According to rSCAN, Hf3N2O3 (No. 63) (at 8 GPa) has a calculated band gap of 3.8 eV.